Crystal & Symmetry & Case & Method & non-dissociative H2S adsorption energy with the r2SCAN functional [eV] \\
\hline
W2Ni3Si & P63/mmc & (11-20) surface & DFT-r2SCAN & -1.06 \\
(0 4 1)-oriented orthorhombic Mg2MnPd5 surface & Pbam & - & DFT-r2SCAN & -0.43 \\
(1 0 0)-oriented orthorhombic SrPd2Zn3 surface & Cmcm & - & DFT-r2SCAN & -0.57 \\
(1 1 0)-oriented L10 PdHg surface & - & - & DFT-r2SCAN & -0.43 \\
(2 0 1)-oriented orthorhombic Pd2Au5Zn surface & Pbam & - & DFT-r2SCAN & -0.76 \\
(0 0 1)-oriented orthorhombic TaWNi6 surface & Pmm2 & - & DFT-r2SCAN & -0.99 \\
(0001)-oriented rhombohedral La2Pt6Al surface & R-3m & - & DFT-r2SCAN & -0.92 \\
(1 1 1)-oriented tetragonal TbNiB4 surface & I4/mmm & - & DFT-r2SCAN & -0.74 \\
(1 1 0)-oriented cubic Ho3Ni6Ga2 surface & Im-3m & - & DFT-r2SCAN & -0.73 \\
(1 1 4)-oriented tetragonal Pt4Cu3Si surface & I4/mmm & - & DFT-r2SCAN & -0.79 \\
Ni7Pt5 & P2 & (13-1) surface & DFT-r2SCAN & -0.72 \\
(0 0 1)-oriented tetragonal CrPd6Te2 surface & I-4m2 & - & DFT-r2SCAN & -0.44 \\
(1 0 0)-oriented monoclinic PdGeSb surface & P2_1/c & - & DFT-r2SCAN & -0.36 \\
(1 0 0)-oriented tetragonal CaPd5Ge2 surface & I4/mmm & - & DFT-r2SCAN & -0.66 \\
(1 2 1)-oriented orthorhombic Tm3Pd4Ge4 surface & Immm & - & DFT-r2SCAN & -0.76 \\
(2 0 -1)-oriented monoclinic Ni3Si4 surface & C2/m & - & DFT-r2SCAN & -0.29 \\